DFT results

the gas-phase ligand exchange Ta(N(CH3)2)5 + SiH2Cl2 → TaH(N(CH3)2)4 + SiHCl2N(CH3)2; PBE0-D3(BJ)//ωB97X-D3(BJ) (remark: not checked against measurements); TS enthalpy at 298 K relative to separated reactants (singlet pathway, step 1 of 2): 6.1 kJ mol⁻¹